DFT results

unsupported (001) nanosheet comprising 6 cationic layers of t-Hf$_{0.5}$Zr$_{0.5}$O$_2$ (P42/nmc), Miller indices referred to a 3.6 × 3.6 × 5.2 Å cell, alternating Hf and Zr planes, 2 O adsorbed as peroxide per 26 Å² cell on each surface by HSE06 on r²SCAN+rVV10 geometries (remark: not checked against measurements; the bare film is only metastable; it may have no barrier to the lower form; only metastable) -> energy change from the bare film (per O added as a peroxide, taking up O2, negative if favorable) 0.514 eV, change in ionisation energy from the bare film (from the bulk band edge, mean of both faces) 1.30 eV
Pca2_1 ZrO$_2$ (100) slab in vacuum (6 cation layers), polar axis [001], HF-covered surfaces (1 HF/26 Å² each) by LDA on r²SCAN+rVV10 geometries (remark: not checked against measurements; the bare film is only metastable) -> energy change from the bare film (per HF taken up, negative if favorable) -2.717 eV